HSE06 ΔSCF on r2SCAN geometries run on monoclinic HfO2 (space group P21/c), Mg on Hf's site next to interstitial Cu, charge -3, atom: Cu with 4 O at 1.94 to 2.49 Å, 1 Mg at 2.53 Å and 3 Hf at 2.56 to 2.75 Å, part of the defect (remark: such values missed their lab check, which had only other elements) finished: Cu 2p XPS chemical shift vs. Cu on the Hf site (q = -3) = 1.66 eV